Relaxed structures from a DFT study of N on Si's site at the Si core of the 30° Shockley partial in SiC (F-43m)

They can include metastable forms and reference structures, such as a clean host or a free molecule. Learned potentials proposed many of the starting structures, and made any amorphous part.

The defect in the perfect supercell (C288NSi287), relaxed in r2SCAN:
576
Lattice="16.0065 -15.0911 0 16.0065 15.0911 0 0 0 12.3218" pbc="T T T"
C 16.008 -13.205 0
Si 17.787 -12.574 0
C 12.451 -10.695 0
C 17.79 -10.687 -0.001
Si 14.23 -10.063 0
Si 19.569 -10.057 0
C 8.894 -8.179 0
C 14.232 -8.176 -0.001
Si 10.672 -7.548 0
Si 16.01 -7.545 -0.001
C 10.672 -5.661 0
C 16.013 -5.658 -0.001
Si 7.114 -5.032 0
Si 12.451 -5.031 0
Si 23.167 -5.011 0.004
C 7.114 -3.145 0
C 12.45 -3.144 0
C 17.787 -3.143 -0.001
C 23.119 -3.142 0.002
C 28.459 -3.142 0.002
Si 24.897 -2.564 0.005
Si 3.558 -2.515 0
Si 8.893 -2.517 0
Si 14.228 -2.514 0
Si 19.563 -2.513 -0.001
C 3.557 -0.628 0
C 8.892 -0.629 0
C 14.227 -0.626 0
C 19.564 -0.628 0
C 30.234 -0.631 0.001
Si 0.002 0.001 0
Si 5.336 0 0
Si 10.671 -0.001 0
Si 16.005 0.002 0
Si 21.34 0 0
Si 26.678 -0.014 0
C 5.336 1.888 0
C 10.67 1.888 0
C 16.005 1.889 0
C 21.342 1.884 0
Si 7.114 2.514 -0.001
Si 12.448 2.516 0
Si 17.784 2.516 0
Si 23.122 2.508 -0.001
Si 28.456 2.509 0
C 7.116 4.404 0
C 12.447 4.407 -0.001
C 17.783 4.403 0.001
C 23.122 4.395 0
Si 8.892 5.024 0
Si 14.228 5.031 0
Si 19.563 5.03 0.001
Si 24.9 5.026 0
C 8.892 6.914 0.001
C 14.224 6.92 -0.001
C 19.562 6.916 0.001
Si 16.006 7.546 0
Si 21.342 7.543 0.001
C 16.002 9.433 0
C 21.34 9.43 0.001
Si 17.784 10.061 0.001
C 17.784 11.947 0.001
Si 14.235 12.579 0.001
Si 15.119 -12.575 1.54
C 15.12 -10.69 1.54
C 20.455 -10.688 1.54
Si 11.562 -10.064 1.54
Si 16.899 -10.059 1.54
C 11.563 -8.177 1.54
C 16.902 -8.173 1.538
C 22.235 -8.173 1.54
Si 8.004 -7.548 1.54
Si 13.341 -7.546 1.54
Si 18.681 -7.544 1.538
C 8.003 -5.662 1.541
C 13.342 -5.66 1.54
C 18.691 -5.658 1.533
C 24.01 -5.659 1.544
Si 9.783 -5.032 1.54
Si 15.12 -5.029 1.539
Si 20.471 -5.027 1.534
Si 25.762 -5.011 1.51
C 4.445 -3.145 1.541
C 9.782 -3.145 1.54
C 15.118 -3.142 1.54
C 20.456 -3.144 1.538
C 25.789 -3.143 1.545
Si 6.225 -2.517 1.54
Si 11.56 -2.516 1.54
Si 16.896 -2.514 1.54
Si 22.228 -2.512 1.545
Si 27.569 -2.512 1.543
C 0.888 -0.629 1.54
C 6.224 -0.629 1.54
C 11.56 -0.628 1.54
C 16.896 -0.627 1.54
C 22.233 -0.632 1.539
C 27.568 -0.632 1.541
Si 2.668 0 1.54
Si 8.003 -0.001 1.54
Si 13.337 0.002 1.54
Si 18.673 0.001 1.54
Si 24.013 -0.017 1.535
Si 29.347 0.001 1.542
C 2.668 1.887 1.54
C 8.003 1.888 1.54
C 13.337 1.891 1.541
C 18.674 1.887 1.541
C 24.015 1.871 1.534
C 29.347 1.885 1.54
Si 4.447 2.515 1.54
Si 9.781 2.515 1.54
Si 15.116 2.518 1.541
Si 20.452 2.515 1.54
Si 25.791 2.509 1.539
C 9.78 4.405 1.539
C 15.114 4.405 1.541
C 20.452 4.4 1.541
C 25.79 4.395 1.539
Si 6.225 5.029 1.541
Si 11.551 5.044 1.53
Si 16.894 5.032 1.541
Si 22.232 5.027 1.54
C 16.891 6.918 1.541
C 22.231 6.913 1.541
C 11.542 6.952 1.518
Si 8.001 7.543 1.543
Si 18.672 7.545 1.541
Si 13.329 7.553 1.532
C 13.3 9.437 1.519
C 18.67 9.432 1.541
Si 15.103 10.065 1.531
Si 20.451 10.059 1.541
C 15.114 11.948 1.54
Si 16.896 12.576 1.541
C 16.008 -13.205 3.08
Si 17.786 -12.576 3.08
C 12.452 -10.691 3.08
C 17.787 -10.689 3.08
Si 14.231 -10.06 3.08
Si 19.564 -10.061 3.08
C 8.894 -8.178 3.08
C 14.232 -8.174 3.08
C 19.567 -8.174 3.08
Si 10.673 -7.547 3.08
Si 16.011 -7.545 3.079
Si 21.343 -7.546 3.081
C 10.673 -5.661 3.08
C 16.014 -5.658 3.078
C 21.347 -5.659 3.079
Si 7.113 -5.033 3.081
Si 12.452 -5.031 3.08
Si 17.793 -5.029 3.077
Si 23.118 -5.028 3.085
C 7.113 -3.146 3.081
C 12.45 -3.143 3.08
C 17.788 -3.143 3.079
C 23.122 -3.144 3.081
C 28.454 -3.142 3.08
Si 3.556 -2.516 3.081
Si 8.892 -2.516 3.08
Si 14.228 -2.513 3.08
Si 19.564 -2.515 3.08
Si 24.897 -2.513 3.085
C 3.556 -0.63 3.08
C 8.892 -0.629 3.08
C 14.227 -0.625 3.081
C 19.565 -0.629 3.079
C 24.902 -0.633 3.08
C 30.235 -0.628 3.081
Si 0.001 0.001 3.081
Si 5.335 -0.001 3.08
Si 10.67 0.001 3.08
Si 16.006 0.002 3.081
Si 21.342 0 3.08
Si 26.68 0 3.082
C 5.335 1.886 3.08
C 10.669 1.89 3.08
C 16.005 1.89 3.081
C 21.343 1.884 3.08
C 26.68 1.884 3.081
Si 7.113 2.514 3.08
Si 12.445 2.523 3.078
Si 17.784 2.517 3.081
Si 23.123 2.508 3.078
Si 28.458 2.515 3.081
C 7.114 4.402 3.08
C 12.441 4.418 3.075
C 17.783 4.403 3.081
C 23.123 4.395 3.079
Si 8.89 5.029 3.08
Si 14.223 5.037 3.079
Si 19.563 5.03 3.081
Si 24.901 5.026 3.08
C 8.89 6.919 3.079
C 14.216 6.926 3.076
C 19.561 6.916 3.082
Si 15.999 7.548 3.079
Si 21.341 7.543 3.081
Si 10.663 7.552 3.075
C 10.665 9.437 3.052
C 15.989 9.434 3.076
C 21.339 9.43 3.082
Si 12.441 10.067 3.075
Si 17.776 10.061 3.079
C 17.782 11.947 3.081
Si 14.229 12.579 3.081
Si 15.119 -12.575 4.621
C 15.12 -10.689 4.621
C 20.453 -10.69 4.62
Si 11.563 -10.061 4.621
Si 16.898 -10.06 4.62
C 11.563 -8.175 4.621
C 16.899 -8.174 4.62
C 22.232 -8.175 4.62
Si 8.005 -7.549 4.621
Si 13.342 -7.546 4.62
Si 18.676 -7.546 4.62
C 8.004 -5.662 4.621
C 13.344 -5.659 4.62
C 18.679 -5.659 4.62
C 24.01 -5.66 4.62
Si 9.783 -5.032 4.621
Si 15.123 -5.029 4.62
Si 20.453 -5.029 4.62
Si 25.78 -5.024 4.62
C 4.444 -3.146 4.621
C 9.782 -3.145 4.62
C 15.119 -3.143 4.62
C 20.454 -3.144 4.62
C 25.789 -3.144 4.621
Si 6.224 -2.517 4.621
Si 11.56 -2.515 4.62
Si 16.897 -2.514 4.62
Si 22.229 -2.513 4.62
Si 27.568 -2.511 4.621
C 0.889 -0.629 4.621
C 6.224 -0.63 4.621
C 11.56 -0.626 4.62
C 16.897 -0.628 4.62
C 22.233 -0.629 4.621
C 27.568 -0.629 4.621
Si 2.668 0 4.621
Si 8.002 -0.001 4.62
Si 13.336 0.006 4.62
Si 18.674 0.001 4.62
Si 24.01 0 4.621
Si 29.347 0.002 4.621
C 2.668 1.886 4.621
C 8.002 1.887 4.62
C 13.334 1.897 4.62
C 18.675 1.887 4.621
C 24.013 1.883 4.621
C 29.347 1.886 4.621
Si 4.446 2.514 4.62
Si 9.78 2.516 4.62
Si 15.114 2.521 4.62
Si 20.453 2.515 4.621
Si 25.791 2.514 4.621
C 9.779 4.404 4.62
C 15.111 4.409 4.621
C 20.453 4.4 4.621
C 25.791 4.399 4.621
Si 6.223 5.029 4.62
Si 11.553 5.039 4.62
Si 16.892 5.033 4.621
Si 22.233 5.025 4.621
C 11.55 6.929 4.621
C 16.887 6.921 4.621
C 22.232 6.912 4.621
Si 8 7.544 4.62
Si 18.669 7.546 4.621
Si 13.331 7.552 4.621
C 13.324 9.438 4.621
C 18.663 9.432 4.621
Si 15.107 10.064 4.621
Si 20.448 10.059 4.621
C 15.114 11.949 4.621
Si 16.895 12.577 4.621
C 16.008 -13.205 6.161
Si 17.786 -12.576 6.161
C 12.452 -10.691 6.161
C 17.787 -10.689 6.161
Si 14.231 -10.06 6.161
Si 19.564 -10.061 6.16
C 8.894 -8.178 6.162
C 14.232 -8.174 6.161
C 19.567 -8.174 6.161
Si 10.673 -7.547 6.161
Si 16.011 -7.545 6.161
Si 21.343 -7.546 6.16
C 10.673 -5.661 6.161
C 16.014 -5.658 6.162
C 21.347 -5.659 6.16
Si 7.113 -5.033 6.161
Si 12.452 -5.031 6.161
Si 17.793 -5.029 6.163
Si 23.118 -5.028 6.155
C 7.113 -3.146 6.161
C 12.45 -3.143 6.16
C 17.788 -3.143 6.161
C 23.122 -3.144 6.16
C 28.454 -3.142 6.162
Si 3.556 -2.516 6.161
Si 8.892 -2.516 6.161
Si 14.228 -2.513 6.16
Si 19.564 -2.515 6.161
Si 24.897 -2.513 6.156
C 3.556 -0.63 6.161
C 8.892 -0.629 6.161
C 14.227 -0.625 6.16
C 19.565 -0.629 6.161
C 24.902 -0.632 6.161
C 30.235 -0.629 6.161
Si 0.001 0.001 6.161
Si 5.335 -0.001 6.161
Si 10.67 0.001 6.161
Si 16.006 0.002 6.16
Si 21.342 0 6.161
Si 26.68 0 6.161
C 5.335 1.886 6.161
C 10.669 1.89 6.161
C 16.005 1.89 6.16
C 21.343 1.884 6.162
C 26.68 1.884 6.162
Si 7.113 2.514 6.16
Si 12.445 2.524 6.163
Si 17.784 2.517 6.16
Si 23.123 2.508 6.164
Si 28.458 2.515 6.161
C 7.114 4.402 6.16
C 12.441 4.419 6.166
C 17.782 4.403 6.16
C 23.123 4.395 6.163
Si 8.89 5.029 6.16
Si 14.223 5.037 6.163
Si 19.563 5.03 6.161
Si 24.901 5.027 6.162
C 8.89 6.918 6.161
C 14.216 6.925 6.165
C 19.561 6.916 6.16
Si 15.999 7.548 6.163
Si 21.341 7.543 6.161
Si 10.662 7.552 6.167
C 10.664 9.437 6.19
C 15.988 9.434 6.167
C 21.339 9.43 6.16
Si 12.441 10.067 6.167
Si 17.776 10.061 6.164
C 17.781 11.947 6.161
Si 14.228 12.579 6.161
Si 15.119 -12.575 7.701
C 15.12 -10.69 7.702
C 20.455 -10.689 7.701
Si 11.562 -10.064 7.702
Si 16.899 -10.06 7.701
C 11.563 -8.177 7.702
C 16.902 -8.173 7.702
C 22.235 -8.173 7.7
Si 8.004 -7.548 7.702
Si 13.341 -7.546 7.701
Si 18.681 -7.544 7.702
C 8.003 -5.662 7.701
C 13.342 -5.66 7.701
C 18.69 -5.658 7.707
C 24.009 -5.659 7.696
Si 9.783 -5.032 7.701
Si 15.12 -5.029 7.701
Si 20.47 -5.027 7.706
Si 25.761 -5.011 7.731
C 4.445 -3.145 7.701
C 9.782 -3.145 7.701
C 15.118 -3.142 7.701
C 20.456 -3.144 7.702
C 25.789 -3.143 7.696
Si 6.225 -2.517 7.701
Si 11.56 -2.516 7.701
Si 16.896 -2.514 7.701
Si 22.228 -2.512 7.696
Si 27.569 -2.512 7.698
C 0.888 -0.629 7.702
C 6.224 -0.629 7.701
C 11.56 -0.628 7.7
C 16.896 -0.627 7.7
C 22.233 -0.632 7.703
C 27.568 -0.632 7.702
Si 2.668 0 7.701
Si 8.003 -0.001 7.701
Si 13.337 0.002 7.7
Si 18.673 0.001 7.701
Si 24.013 -0.017 7.707
Si 29.347 0.001 7.701
C 2.668 1.887 7.701
C 8.003 1.888 7.701
C 13.337 1.891 7.7
C 18.674 1.887 7.701
C 24.015 1.871 7.708
C 29.347 1.885 7.702
Si 4.447 2.515 7.701
Si 9.781 2.515 7.701
Si 15.116 2.518 7.7
Si 20.452 2.515 7.701
Si 25.791 2.509 7.703
C 9.78 4.405 7.701
C 15.114 4.405 7.7
C 20.452 4.4 7.701
C 25.79 4.395 7.703
Si 6.225 5.029 7.699
Si 11.551 5.044 7.711
Si 16.894 5.032 7.701
Si 22.232 5.027 7.702
C 16.891 6.918 7.701
C 22.231 6.913 7.702
C 11.542 6.953 7.723
Si 8.001 7.543 7.697
Si 18.672 7.545 7.701
Si 13.329 7.553 7.71
C 13.299 9.437 7.724
C 18.67 9.432 7.701
Si 15.102 10.065 7.712
Si 20.451 10.059 7.701
C 15.113 11.948 7.702
Si 16.896 12.576 7.702
C 16.008 -13.205 9.242
Si 17.787 -12.574 9.242
C 12.451 -10.695 9.242
C 17.79 -10.687 9.242
Si 14.23 -10.063 9.242
Si 19.569 -10.057 9.241
C 8.894 -8.179 9.242
C 14.232 -8.176 9.242
C 19.576 -8.169 9.243
Si 10.672 -7.548 9.242
Si 16.01 -7.545 9.242
Si 21.355 -7.54 9.242
C 10.672 -5.661 9.241
C 16.013 -5.658 9.242
Si 7.114 -5.032 9.241
Si 12.451 -5.031 9.241
Si 17.792 -5.028 9.242
Si 23.166 -5.011 9.236
C 7.114 -3.145 9.241
C 12.45 -3.144 9.241
C 17.787 -3.143 9.241
C 23.119 -3.142 9.238
C 28.459 -3.142 9.24
Si 24.897 -2.564 9.236
Si 3.558 -2.515 9.242
Si 8.893 -2.517 9.241
Si 14.228 -2.514 9.241
Si 19.563 -2.513 9.241
C 3.557 -0.628 9.242
C 8.892 -0.629 9.241
C 14.227 -0.626 9.241
C 19.564 -0.628 9.241
C 30.234 -0.631 9.242
Si 0.002 0.002 9.242
Si 5.336 0 9.242
Si 10.671 -0.001 9.241
Si 16.005 0.002 9.241
Si 21.34 0 9.242
Si 26.678 -0.014 9.243
C 5.336 1.888 9.241
C 10.67 1.888 9.241
C 16.005 1.889 9.241
C 21.342 1.884 9.242
C 26.678 1.872 9.244
Si 7.114 2.514 9.241
Si 12.448 2.516 9.24
Si 17.784 2.516 9.241
Si 23.122 2.508 9.243
Si 28.456 2.509 9.242
C 7.116 4.404 9.241
C 12.447 4.407 9.241
C 17.783 4.403 9.241
C 23.122 4.395 9.242
Si 8.892 5.024 9.241
Si 14.228 5.031 9.241
Si 19.563 5.03 9.242
Si 24.9 5.026 9.242
C 8.892 6.914 9.239
C 14.224 6.92 9.242
C 19.562 6.916 9.241
Si 16.006 7.546 9.242
Si 21.342 7.543 9.242
C 16.001 9.433 9.242
C 21.34 9.43 9.241
Si 17.784 10.061 9.241
C 17.784 11.947 9.242
Si 14.235 12.579 9.242
C 21.384 -5.656 9.258
C 24.911 -0.67 9.26
Si 10.646 7.557 9.281
Si 12.431 10.081 9.282
C 10.578 9.499 9.4
Si 15.116 -12.581 10.782
C 15.118 -10.693 10.782
C 20.464 -10.677 10.781
Si 11.562 -10.065 10.782
Si 16.898 -10.061 10.781
C 11.562 -8.178 10.782
C 16.902 -8.173 10.781
C 22.263 -8.141 10.781
Si 8.004 -7.549 10.782
Si 13.341 -7.547 10.781
Si 18.681 -7.543 10.781
C 8.003 -5.662 10.782
C 13.342 -5.66 10.781
C 18.688 -5.657 10.781
C 24.2 -5.591 10.78
Si 9.782 -5.032 10.782
Si 15.12 -5.029 10.781
Si 20.467 -5.026 10.781
N 25.786 -5.029 10.78
C 25.788 -3.344 10.781
C 4.445 -3.145 10.782
C 9.782 -3.145 10.781
C 15.118 -3.143 10.781
C 20.456 -3.143 10.781
Si 27.573 -2.564 10.782
Si 6.225 -2.517 10.782
Si 11.56 -2.516 10.781
Si 16.895 -2.513 10.781
Si 22.228 -2.512 10.781
C 27.547 -0.669 10.782
C 0.89 -0.627 10.782
C 6.224 -0.629 10.781
C 11.56 -0.628 10.781
C 16.895 -0.627 10.781
C 22.232 -0.632 10.782
Si 2.671 0.002 10.782
Si 8.003 -0.001 10.781
Si 13.338 0.001 10.781
Si 18.673 0.002 10.781
Si 24.011 -0.015 10.782
Si 29.341 -0.016 10.782
C 2.672 1.891 10.782
C 8.003 1.887 10.781
C 13.337 1.89 10.781
C 18.673 1.887 10.782
C 24.013 1.872 10.782
C 29.339 1.872 10.782
Si 4.451 2.521 10.781
Si 9.781 2.512 10.781
Si 15.116 2.516 10.781
Si 20.452 2.515 10.782
Si 25.789 2.507 10.782
C 9.781 4.402 10.781
C 15.115 4.404 10.782
C 20.452 4.4 10.782
C 25.79 4.394 10.782
Si 6.239 5.042 10.781
Si 11.559 5.025 10.781
Si 16.895 5.031 10.782
Si 22.232 5.027 10.782
C 11.56 6.915 10.781
C 16.893 6.918 10.782
C 22.231 6.913 10.782
Si 13.341 7.545 10.782
Si 18.674 7.545 10.782
Si 8.051 7.557 10.781
C 13.341 9.434 10.782
C 18.671 9.432 10.782
Si 15.123 10.064 10.782
Si 20.452 10.06 10.782
C 15.117 11.948 10.782
Si 16.899 12.578 10.782
C 10.58 9.497 12.164
C 19.577 -8.169 12.319
Si 21.356 -7.54 12.321
C 21.385 -5.656 12.303
Si 17.792 -5.028 12.32
C 24.911 -0.669 12.304
C 26.678 1.872 12.32
Si 10.647 7.557 12.282
Si 12.431 10.08 12.283
